Simulation summary

Ag2Al2SeS3 in C2 | r2SCAN | specific heat at constant volume at 298 K: 0.399 kJ/(kg K)
zircon-type NbBO4 | r2SCAN | specific heat at constant volume at 298 K: 0.530 kJ/(kg K)
K2SnAs2S6 in P-3, trigonal | r2SCAN+rVV10 | specific heat at constant volume at 298 K: 0.467 kJ/(kg K)
BiMgVO5 in P2_1/c, monoclinic | r2SCAN | specific heat at constant volume at 298 K: 0.413 kJ/(kg K)
C10H10Cl4MnN2 in C2/c, monoclinic | r2SCAN+rVV10 | specific heat at constant volume at 298 K: 0.818 kJ/(kg K)
C4H8Li2O8 in P-1, triclinic | r2SCAN+rVV10 | specific heat at constant volume at 298 K: 1.24 kJ/(kg K)
ZnVO3F in P2_1/m, monoclinic | r2SCAN | specific heat at constant volume at 298 K: 0.625 kJ/(kg K)
CoCrF6 in P-1, triclinic | r2SCAN+U | specific heat at constant volume at 298 K: 0.720 kJ/(kg K)
AlV3O9 in C2/c, monoclinic | r2SCAN | specific heat at constant volume at 298 K: 0.701 kJ/(kg K)
Ac2NiO4 in I4/mmm | r2SCAN+U | specific heat at constant volume at 298 K: 0.259 kJ/(kg K)
Cu3TaSe3S in R3m, rhombohedral | r2SCAN | specific heat at constant volume at 298 K: 0.292 kJ/(kg K)
LaAuOS in Cmme, orthorhombic | r2SCAN | specific heat at constant volume at 298 K: 0.235 kJ/(kg K)
Rb2NaVOF5 in I4mm, tetragonal | r2SCAN+U | specific heat at constant volume at 298 K: 0.606 kJ/(kg K)
CaMgSnO4 in Imma | r2SCAN | specific heat at constant volume at 298 K: 0.546 kJ/(kg K)
KNiIO6 in P312, trigonal | r2SCAN | specific heat at constant volume at 298 K: 0.503 kJ/(kg K)
Li2MoO3(TeO3) in P2_1/c, monoclinic | r2SCAN | specific heat at constant volume at 298 K: 0.558 kJ/(kg K)
SrGeSeO6 in P312, trigonal | r2SCAN | specific heat at constant volume at 298 K: 0.474 kJ/(kg K)
AgI-IV | r2SCAN+rVV10 | specific heat at constant volume at 298 K: 0.210 kJ/(kg K)
CdCN2 in R-3m, rhombohedral | r2SCAN | specific heat at constant volume at 298 K: 0.453 kJ/(kg K)
BaAsS3 in P2_1/c, monoclinic | r2SCAN+rVV10 | specific heat at constant volume at 298 K: 0.368 kJ/(kg K)
Rb3BiO3 in P2_13, cubic | r2SCAN | specific heat at constant volume at 298 K: 0.308 kJ/(kg K)
CaPdPt2O6 in Cmmm, orthorhombic | r2SCAN | specific heat at constant volume at 298 K: 0.289 kJ/(kg K)
elpasolite K2NaCuF6 | r2SCAN | specific heat at constant volume at 298 K: 0.784 kJ/(kg K)
MgV4O9 in P4/n, tetragonal | r2SCAN+U | specific heat at constant volume at 298 K: 0.680 kJ/(kg K)
TlSn2Br5 in I4/mcm, tetragonal | r2SCAN+rVV10 | specific heat at constant volume at 298 K: 0.234 kJ/(kg K)
AlMoO3 in P2_1/m, monoclinic | r2SCAN+U | specific heat at constant volume at 298 K: 0.511 kJ/(kg K)
Li2MnSiO4 in Pc, monoclinic | r2SCAN+U | specific heat at constant volume at 298 K: 0.854 kJ/(kg K)
Hf7ZrO16 in P-1, triclinic | r2SCAN | specific heat at constant volume at 298 K: 0.282 kJ/(kg K)
La2TeS2 in P-3m1, trigonal | r2SCAN+rVV10 | specific heat at constant volume at 298 K: 0.251 kJ/(kg K)
In(TeO3)F in P2_1/c, monoclinic | r2SCAN+rVV10 | specific heat at constant volume at 298 K: 0.384 kJ/(kg K)
Ca5SnSe6 in C2/m, monoclinic | r2SCAN+rVV10 | specific heat at constant volume at 298 K: 0.361 kJ/(kg K)
LiH2F3 in Pnma | r2SCAN+rVV10 | specific heat at constant volume at 298 K: 1.38 kJ/(kg K)